DFT results

NaTl2MoF6 (Fm-3m)
functional: r2SCAN+U
modulus of elasticity in shear: 22.7 GPa
elastic modulus: 59.1 GPa
Poisson ratio (ν): 0.30
calculated density: 6.67 g/cm³
K: 49.9 GPa
universal elastic anisotropy index: 0.48
observed: density = 6.45 g/cm³ (elpasolite, powder)

BaFeRhO6 (P312)
functional: r2SCAN+U
modulus of elasticity in shear: 38.8 GPa
elastic modulus: 103 GPa
Poisson ratio (ν): 0.32
calculated density: 5.11 g/cm³
K: 91.0 GPa
universal elastic anisotropy index: 1.2